Calculated properties

Task: estimate the DFT (PBEsol) result for rhombohedral calcium mercury oxide (CaHgO2) (R-3m) (+4.5% uniaxial strain along [11-20], other dimensions held).
Answer: energy relative to the unstrained structure 9.377 meV atom⁻¹ and uniaxial normal stress (compression negative) 3.861 GPa

Task: estimate the r2SCAN meta-GGA result for tetragonal yttrium telluride (Y5Te) (P4/mmm).
Answer: cell volume per atom 31.1 Å³/atom

Q: What does DFT (PBEsol) give for tetragonal La-Sc-Ga compound LaSc2Ga3 (P4/mmm) (+1.6% biaxial strain in the (001) plane)?
A: The near-Fermi-level density of states (DOS, window half-width ≈ 0.2 eV) is 0.514 states/eV per atom, the energy relative to the unstrained structure is 3.147 meV atom⁻¹ and the average in-plane normal stress (+ tensile, − compressive) is 1.510 GPa.

Q: What does vdW-DF-C09 give for orthorhombic Sr-Ag compound Sr2Ag (Pnnm)?
A: The near-Fermi-level density of states (DOS, window half-width ≈ 0.2 eV) is 0.600 states/eV per atom.

Task: estimate the r2SCAN meta-GGA result for monoclinic Gd2Si2O7 (C2/m) (at 10 GPa).
Answer: calculated electronic band gap 5.06 eV

Task: estimate the HSE06 hybrid DFT result for cubic Ni-Cu compound NiCu3 (Pm-3m) (on the lattice of PtCu3).
Answer: calculated electronic band gap 0.00 eV
In experiments on unstrained Cu0.75Ni0.25 (alloy, Fm-3m), the band gap is 0 eV (metallic, no gap).

Q: What does MACE-MPA-0 (machine-learned potential) give for HfGe3Zr4N2 (Fmmm) (remark: doubtful: it relaxed to a cell whose proportions differ from the given one's by over 8%)?
A: The formation energy per atom is -0.41 eV per atom.

Q: What does MS-PBEl give for B2 PdAl?
A: The calculated electronic band gap is 0.00 eV.

Task: estimate the PBEsol+SOC result for Pt7Ni (Fm-3m).
Answer: near-Fermi-level density of states (DOS, window half-width ≈ 0.2 eV) 1.610 states/eV per atom, maximum spin magnetic moment on a single atom 0.783 μ_B and maximum magnitude of the site-projected orbital moment 0.057 μ_B

Q: What does GW (G0W0@r²SCAN) give for orthorhombic lead titanium oxide (PbTiO3) (Imma)?
A: The calculated smallest direct gap is 2.477 eV.

Task: estimate the SevenNet-0 (machine-learned potential) result for monoclinic Bi2TlO4F (C2/m).
Answer: cell volume per atom 15.1 Å³/atom

Task: estimate the DFT-LDA result for hexagonal Sr-Pt compound SrPt5 (P6/mmm) (+2.4% biaxial strain in the (10-10) plane, other dimensions held).
Answer: near-Fermi-level density of states (DOS, window half-width ≈ 0.2 eV) 0.681 states/eV per atom